Crystal, System, Functional, Remark, Result
Si(100) (2×1) reconstructed surface with every dimer atom capped by one H, "reaction Si-H* + MoCl5 → Si-MoCl4* + HCl, 1.18 nm² supercell", rev-vdW-DF2//r²SCAN+rVV10, r2SCAN+rVV10 missed its lab check on barriers, activation energy from the adsorbed state 0.74 eV; saddle-point energy relative to the isolated reactants 0.02 eV
"methylated amorphous SiO2 (a model of SiOCH), with 2.8 Si-CH3 and 1.4 OH per nm², carrying the product of C-H* + RuO4 → C-(RuO4·H)*", "reaction RuO2(OH)(μ-O)* + H2 → RuHO2(μ-O)* + H2O, 1.45 nm² supercell", optB88-vdW//r²SCAN+rVV10, not checked against measurements; one patch of a glass that a learned potential made; the slab may have a lower form, activation energy from the adsorbed state 1.44 eV; saddle-point energy relative to the isolated reactants 1.36 eV; ΔEr for non-interacting reactants going to non-interacting products 0.11 eV